First-principles data

1. rutile TiO₂, manganese substituting for titanium, charge -2, spin 5/2, about D2h symmetry: r²SCAN on HSE06 geometries combined contribution of all manganese atoms to the net spin magnetisation 4.36 electrons, combined contribution of all oxygen atoms to the net spin magnetisation 0.21 electrons, combined contribution of all titanium atoms to the net spin magnetisation 0.42 electrons